formula & space group & functional & theoretical smallest direct gap [eV] \\
\hline
Hg2SSe & P3m1, #156 & PBE0 & 0.516 \\